Computed values

PET-OMat-S (machine-learned potential) run on AgRuCa2O6 in No. 146, strontium on the calcium site (Sr_Ca) (site 1 of 2), sublattice concentration 1/14 finished: substitution energy = 0.25 eV
PET-OMat-S (machine-learned potential) run on orthorhombic ruthenium diboride, aluminum on the boron site (Al_B), sublattice concentration 1/16 finished: substitution energy = 1.90 eV
PET-OMAD-S (machine-learned potential) run on 1T-PtSe2 in P-3m1, Sb substituting for Pt, 1 in 9 (remark: doubtful: it includes the strain energy of another functional's geometry) finished: substitution energy = 0.77 eV
r2SCAN+rVV10 run on ordered Hf2In0.5Ga0.5N in No. 187, sulfur on the nitrogen site (S_N), sublattice concentration 1/8 (remark: doubtful) finished: substitution energy = 2.08 eV
hybrid DFT (HSE06) run on Ge4Si5C3 in No. 156, bismuth on the germanium site (Bi_Ge) (site 1 of 4), sublattice concentration 1/12 finished: substitution energy = 0.99 eV
rVV10 run on ZrTl2S3 in No. 11, titanium on the zirconium site (Ti_Zr), sublattice concentration 1/4 finished: substitution energy = 1.07 eV
DFT (r2SCAN) run on FeSi in Pm-3m, Zn substituting for Si, 1 in 16 finished: substitution energy = 0.58 eV
DFT (r2SCAN) run on In5AlP3As3 in P1, Si substituting for P (site 3 of 3), 1 in 6 finished: substitution energy = 2.03 eV
BEEF-vdW run on In3Sc2Ca in No. 123, lanthanum on the calcium site (La_Ca), sublattice concentration 1/4 (remark: doubtful: it includes the strain energy of another functional's geometry) finished: substitution energy = -0.23 eV
r2SCAN+SOC run on MoN (molybdenum mononitride) in No. 156, lanthanum on the molybdenum site (La_Mo), sublattice concentration 1/18 finished: substitution energy = 0.77 eV
hybrid DFT (HSE06) run on LaMg2 in No. 194, lead on the magnesium site (Pb_Mg) (site 1 of 2), sublattice concentration 1/24 finished: substitution energy = -1.09 eV
DFT-PBEsol run on In3AuTi4 in No. 123, tin on the indium site (Sn_In) (site 2 of 2), sublattice concentration 1/12 finished: substitution energy = -0.22 eV
rVV10 run on Tl2BaS2 in No. 166, cadmium on the thallium site (Cd_Tl), sublattice concentration 1/14 finished: substitution energy = 0.72 eV
MACE-MPA-0 (machine-learned potential) run on Ni5Si3 in P63/mcm, V substituting for Ni (8-fold site), 1 in 20 finished: substitution energy = 0.83 eV
MACE-MPA-0 (machine-learned potential) run on pyrite iridium oxide, silicon on the oxygen site (Si_O), sublattice concentration 1/32 finished: substitution energy = 2.51 eV
DFT (r2SCAN) run on Nb6TaC3N4 in No. 8, chlorine on the nitrogen site (Cl_N) (site 4 of 4), sublattice concentration 1/12 (remark: doubtful) finished: substitution energy = 2.16 eV
r2SCAN+D3(BJ)-ATM run on Cd2HgSSe2 in P3m1, As substituting for Se (next to 1 Cd and 3 Hg), 1 in 8 finished: substitution energy = 1.42 eV
rev-vdW-DF2 run on ZrPt3S3Se5 in Pm, Cl substituting for S (next to 2 Pt and 1 Zr), 1 in 6 finished: substitution energy = 0.05 eV
DFT-PBEsol run on BeGePAs in Cc, C substituting for P, 1 in 8 finished: substitution energy = 2.36 eV
DFT-PBEsol run on BiHfMg in No. 139, titanium on the hafnium site (Ti_Hf), sublattice concentration 1/10 finished: substitution energy = 0.09 eV
vdW-DF3-opt2 run on AuSrSi in No. 164, calcium on the strontium site (Ca_Sr), sublattice concentration 1/18 (remark: doubtful: it includes the strain energy of another functional's geometry) finished: substitution energy = 0.08 eV
AM05 run on KPbF2Br in C2/c, Rb replacing K, 1 in 6 (remark: doubtful: it includes the strain energy of another functional's geometry) finished: substitution energy = 0.09 eV
SCAN run on ordered Ge0.5SiSn0.5C in No. 25, nitrogen on the carbon site (N_C) (next to 4 Si), sublattice concentration 1/8 (remark: doubtful: it includes the strain energy of another functional's geometry) finished: substitution energy = -0.51 eV
PET-MAD-S 1.6 (machine-learned potential) run on HgCu2GeS2Te2 in No. 42, zinc on the copper site (Zn_Cu), sublattice concentration 1/8 finished: substitution energy = -0.49 eV
DFT (r2SCAN) run on La2CuO4 in Cmce, Ba substituting for La, 1 in 8 (remark: doubtful: a missing or small moment may come from starting with too little spin, or none) finished: substitution energy = 2.44 eV
DFT-PBEsol run on Ca2Zn4Ga3Al in C222, In substituting for Ga (5-fold site), 1 in 9 finished: substitution energy = 0.45 eV
hybrid DFT (HSE06) run on Ti3Ge in I4/mmm, Bi substituting for Ge, 1 in 9 finished: substitution energy = 1.44 eV
hybrid DFT (HSE06) run on Ca2RaSb2 in No. 164, sulfur on the antimony site (S_Sb), sublattice concentration 1/12 (remark: doubtful: it includes the strain energy of another functional's geometry) finished: substitution energy = -0.57 eV
SevenNet-l3i5 (machine-learned potential) run on Tl3PO4 (thallium(I) phosphate) in No. 173, antimony on the phosphorus site (Sb_P), sublattice concentration 1/4 finished: substitution energy = 4.56 eV
DFT (r2SCAN) run on Ga3RuSc in No. 221, zinc on the gallium site (Zn_Ga) (14-fold site), sublattice concentration 1/18 (remark: doubtful) finished: substitution energy = 0.22 eV
PET-OMat-S (machine-learned potential) run on Ti3Zn2O8 in No. 12, antimony on the zinc site (Sb_Zn), sublattice concentration 1/4 finished: substitution energy = 1.66 eV
DFT (LDA) run on In2GeGa2Te5 in Cm, Al substituting for Ga (site 2 of 2), 1 in 6 (remark: doubtful: it includes the strain energy of another functional's geometry) finished: substitution energy = -0.27 eV